First-principles data

Crystal	Space group	Case	Functional	Strong-absorption edge at α = 10 × 10⁴ cm⁻¹ [eV]	Optical reflectivity at a wavelength of 589 nm [%]	Index of refraction at 589 nm	Optical constant k at λ = 589 nm	Index of refraction at 193 nm	Optical constant k at λ = 193 nm
Rb₃RhH₆	Fm3̄m	P = 3 GPa	AK13	5.568	7.654	1.765	0.000	1.704	1.381
ZnLuAlSe₄	I4̄	P = 2 GPa	r2SCAN	3.159	25.52	3.042	0.000	2.049	2.262